## LiAlSi(110) on copper gallium diselenide (101)
r2SCAN+rVV10 with HSE06 band edges results
Ev(LiAlSi) - Ev(CuGaSe2): 1.00 eV
Ec(LiAlSi) - Ec(CuGaSe2): 0.103 eV

## potassium iodide (100) on dicalcium silicide (001)
r2SCAN+rVV10 with HSE06 band edges results
Ev(KI) - Ev(Ca2Si): -4.10 eV
Ec(KI) - Ec(Ca2Si): -0.0691 eV